{"compound": "Sr2Zn3Ga5", "space_group": "P-4m2", "system": "neutral missing Zn atom (5-fold site), 30-atom cell, μ_i = μ_i(pure element)", "method": "PET-MAD-S 1.6 (machine-learned potential)", "formation energy E_f [eV]": 1.16}
{"compound": "Sc4Ru3Ga(10-10) surface", "space_group": "R-3m", "system": "t_film = 6.5 Å", "method": "HSEsol", "near-Fermi-level density of states (DOS, window half-width ≈ 0.2 eV) [states/eV per atom]": 0.460}